optB88-vdW//rev-vdW-DF2 predicts that atomic H adsorbed on Ru(0001) precovered with 1.9 dmpd per nm² (1.59 nm² cell, dmpd: 2,4-dimethylpentadienyl) (remark: the same calculation in rev-vdW-DF2 missed its lab check on clean surfaces; the clean surface's cell may differ in width) has a change in adsorption energy from the clean surface (positive if weaker) of 0.13 eV.
rev-vdW-DF2 gives atomic oxygen adsorbed on rhodium (111) with oxygen preadsorbed at 10.2 atoms/nm² (1.57 nm² of surface per periodic cell) (remark: this method missed its lab check on clean surfaces; the clean surface's cell may differ in width) a change in adsorption energy from the clean surface (positive if weaker) of 0.93 eV.
RPBE//rev-vdW-DF2 predicts that H adatom on the Mo(110) surface with an initial Si areal density of 14.3 nm⁻² (1.75 nm² of surface per periodic cell) (remark: the same calculation in rev-vdW-DF2 missed its lab check on clean surfaces; the surface itself rearranges; the clean surface's cell may differ in width) has a change in adsorption energy from the clean surface (positive if weaker) of 0.25 eV.
r²SCAN+rVV10//rev-vdW-DF2 gives AlH3(N(CH3)3) adsorbed on Al-terminated θ-CuAl2(001) precovered with 1.1 acac per nm² (1.83 nm² cell, acac: acetylacetonate) (remark: the same calculation in rev-vdW-DF2 missed its lab check on clean surfaces; the clean surface's cell may differ in width) a change in adsorption energy from the clean surface (positive if weaker) of 0.14 eV.